compound, space group, system, method, remark, result
MnPdP, P-62m, -, HISS, -, electronic DOS in a window of about ±0.4 eV centered on the Fermi energy 0.273 states/eV per atom; spin polarisation of the electronic states near the Fermi level 3.71 %; highest spin moment of any atom 3.592 μ_B
Al3CoCu2Sc2Zr, Amm2, "(010) face, 17.0 Å film", HSE06 hybrid DFT, -, calculated energy band gap 0.00 eV
Cu2MgO8V2, C2/m, "Nb_{V} defect, 1 in 4", GGA-PBEsol, not the ground state, substitution energy -0.84 eV
Cu2Rb2Te4Ti, C222, -, HSE06 hybrid DFT, -, calculated largest spacing between adjacent energy levels near the Fermi level 1.527 eV; calculated HOMO-LUMO gap 1.527 eV
CrPt5, P4/mmm, -, DFT-LDA, -, calculated energy band gap 0.00 eV
HP2-S2Si, -, "Co_{Si} defect (site 3 of 3), 1 in 12", GGA-PBEsol, -, total spin moment per cell 1 μ_B; highest spin moment of any atom 0.673 μ_B
K3NO3, I4cm, "Sr_{K} defect (6-fold site), 4.17% Sr", HSE06 hybrid DFT, -, calculated largest spacing between adjacent energy levels near the Fermi level 0.784 eV; total spin moment per cell 1 μ_B; highest spin moment of any atom 0.095 μ_B
Ti3Al, I4/mmm, "Zn substituting for Al, 1 in 9", GGA-PBEsol, -, substitution energy 0.48 eV
GeSeTe, C2/m, -, rVV10, -, lowest ω_opt(Γ) (< 0 if imaginary) 35.88 cm-1
RhZn2Ga, P63/mmc, -, TM, -, calculated energy band gap 0.00 eV
B1 CdSe, -, "W_{Cd} defect, 1 in 16", r2SCAN meta-GGA, "doubtful: a missing or small moment may come from starting with too little spin, or none", substitution energy 3.25 eV
ScV2B6, P6/mmm, "(10-10) surface, 18.1 Å film", HSE06 hybrid DFT, -, workfunction 5.59 eV
Sn2Ti5, C2/m, "vanadium on the Ti site (site 1 of 3), 1 in 20", r2SCAN meta-GGA, -, electronic DOS in a window of about ±0.4 eV centered on the Fermi energy 0.806 states/eV per atom; spin polarisation of the electronic states near the Fermi level 2.73 %; total spin moment per cell 1.161 μ_B; highest spin moment of any atom 2.251 μ_B
PtRb2Te2, Immm, "(100) face, 10.0 Å film", HISS+SOC, doubtful, workfunction 3.33 eV
HfVO4, -, "(001) film, about 10 Å thick ({110} on the underlying tetragonal axes)", mBEEF, -, electronic DOS in a window of about ±0.2 eV centered on the Fermi energy 0.228 states/eV per atom; spin polarisation of the electronic states near the Fermi level 100 %; highest spin moment of any atom 1.325 μ_B
Y4AuGaO, P21/m, "neutral Y vacancy (next to 1 Au and 1 O), 28-atom cell", vdW-DF-C09, -, electronic DOS in a window of about ±0.4 eV centered on the Fermi energy 0.636 states/eV per atom